| compound | space group | theory | remark | site magnetic moment (max.) [μ_B] | magnetic polarization J [T] | abs(P(EF)) [%] | ferromagnetic stabilization energy relative to the lowest competing magnetic order [meV per magnetic atom] |
|---|---|---|---|---|---|---|---|
| dipalladium trioxide (Pd2O3) | Cmmm | r2SCAN | the magnetic order is undecided | 0.20 | 0.03 | 31 | 0.9 |